Calculated properties

CoNi2Cu3Al6 (Pm) (+1.5% biaxial strain in the (001) plane) was studied in DFT-PBEsol, where its cell length a equals 6.595 Å, its lattice parameter b equals 2.935 Å, its lattice parameter c equals 8.146 Å, its mass per unit volume equals 5.925 g/cm3, its average nearest-neighbor distance ⟨dNN⟩ equals 2.494 Å and its min. Ni–1NN distance equals 2.470 Å.
Within DFT (LDA), CS2 (Cmce) (at 4 GPa) is found to have a hole effective mass (harmonic mean over directions) of 0.678 m₀, an arithmetic mean of the Voigt and Reuss shear moduli of 11.81 GPa, a modulus of elasticity (Hill average) of 31.54 GPa and a ν (Hill average) of 0.335.